Within r²SCAN, interstitial O at the asymmetric 52.2° grain boundary (3 -4 0)/(2 -11 10) (Σ75) in fcc Rh (site ranked 116 of 164 from the most stable by a learned potential, 0.92 solute atoms per nm²) is found to have a shortest oxygen-rhodium distance of 1.97 Å, a Bader partial charge on the O solute of -0.89 e and a Voronoi atomic volume at the oxygen solute of 11.5 Å³.